First-principles data

According to r²SCAN, monoclinic As5 S1 Y6 (C2/m) (+3% equibiaxial strain in (001)) has a theoretical band gap of 0.00 eV.